Simulation summary

1. MoO₂(NH)Cl₂* decomposition to MoO₂(NH)Cl* + Cl* over Mo/N-terminated β-Mo₂N(001): harmonic transition-state theory on RPBE//rev-vdW-DF2 (remark: the program warned about an electronic state) base-10 logarithm of the per-site reverse rate constant in s⁻¹ at 300 °C and unit coverages 5.0
2. β-Si3N4 (space group P63/m), Zn on Si's site, charge 0, spin 1, about Cs symmetry, nucleus: Zn with 4 N at 1.89 to 1.99 Å, part of the defect, 1.95 Å from the atom with the most spin: DD-PBE0 on HSE06 geometries atomic spin population (Voronoi partitioning) 0.024 electrons
3. NiSi (space group No. 62), sulfur diffusing interstitially, at rest S takes a site of Ni and pushes that atom out, at the highest saddle for diffusion along [010], S next to 4 Ni and 3 Si, host Si displaced off the lattice sites: DFT-r2SCAN lower S vibrational frequency ħω normal to the jump path in a rigid host lattice 36 meV, higher vibrational energy ħω of S perpendicular to the migration path (host atoms fixed) 47 meV
4. the aqueous oxidation of the Al-Sb bond of Al(OH)2(H2O)-SbH2 (a cluster model of AlSb) by H2O2, 3 further explicit waters, etchant at 1 mol/L, multistep oxidation: B3LYP-D4/C-PCM (remark: this method missed its lab check; the metal has fewer neighbors than in many solids, so may react far more easily than its film; the metal may hold too few waters; ωB97M-V's barriers on metals are below measured ones) free energy difference at 25 °C between the two points that fix the ωB97M-V barrier (upper minus lower) 41.6 kJ mol⁻¹
5. amorphous HfO₂ with 6.7 OH groups/nm², surface Hf atom (bonded to 6 O, and to O of the adsorbate; 3.0 Å below the adsorbate-free surface's top heavy atom) beside the adsorbed product of the step O-H* + MoO2Cl2 → O-MoO2Cl* + HCl, coverage 0.84 per nm²: PBEsol ΔSCF on r2SCAN+rVV10 geometries (remark: its lab check passed, but had no case like this; one small patch, and a learned potential made the glass; its calibration, in a metal, may not carry over; the product may have lower forms; less sure for a transition metal in a compound) E_B(Hf 4f7/2) (adsorbate-free surface E_vac = 0, calibrated to one experimental line) 20.64 eV
6. gaseous GeF4(SMe2), name: (dimethyl sulfide)tetrafluorogermanium: binary-encounter-Bethe (BEB) theory on Hartree-Fock orbitals with an ωB97M-V threshold (remark: not checked against measurements) maximum total ionisation cross section by electron impact 14.0 Å², E(σ_max) for electron-impact ionization 95 eV
7. protonolysis reaction Al(C₂H₅)₃(g) + HI(g) → Al(C₂H₅)₂I(g) + C₂H₆(g): r2SCAN-D4//ωB97X-D3(BJ) reaction enthalpy ΔH_r (298 K) -175.8 kJ mol⁻¹
8. isolated neutral Zr–Pd diatomic system, lowest electronic state found, head-on collision, by centre-of-mass energy: scalar-relativistic ωB97M-V (remark: not checked against measurements) closest-approach distance at 1 eV 1.821 Å, closest-approach distance at 3 eV 1.733 Å, closest-approach distance at 10 eV 1.573 Å, closest-approach distance at 30 eV 1.377 Å, closest-approach distance at 100 eV 1.132 Å, closest-approach distance at 300 eV 0.911 Å
9. gas-phase dissociative electron attachment e⁻ + Ru(Me-amd)2(CO)2 → Ru(Me-amd)(CO)2 + Me-amd⁻, Me-amd: N,N'-dimethylacetamidinato: r2SCAN-D4//ωB97X-D3(BJ) (remark: not checked against measurements) reaction threshold energy from thermochemistry at 0 K 1.44 eV
10. H at the Σ11 (113)[1-10] symmetric tilt grain boundary in fcc Ir, one solute atom per 0.86 nm²: DFT-r2SCAN (remark: not checked against measurements) segregation energy to the free surface from an interstitial site in bulk iridium, solute left where cleavage leaves it (negative if bound) -1.76 eV
11. Cl–H bond scission in HCl* to give Cl* and H* on Si-terminated tetragonal MoSi₂(112) in the presence of 9.7 preadsorbed F per nm², 1.24 nm² cell: r2SCAN+rVV10//rev-vdW-DF2 (remark: the same calculation in rev-vdW-DF2 missed its lab check on clean surfaces' barriers; the surface itself rearranges; the layer rearranges into a higher form than its reference, and a lower one may exist; may include a further rebuilding of the surface) activation energy of the reverse reaction from the separately adsorbed products 1.18 eV
12. Mo(NtBu)2(NMe2)2 adsorbed on hydroxylated α-Al2O3(0001), with 15.3 bridging OH per nm², coverage 0.73 per nm², intact: r2SCAN+rVV10 net QTAIM charge of the adsorbate 0.01 e, E_vac(after adsorption) − E_vac(before adsorption) -0.10 eV